Computed values

We ran DFT-LDA on Zn2Al (P-3m1) and found that its E_f is 0.01 eV atom⁻¹.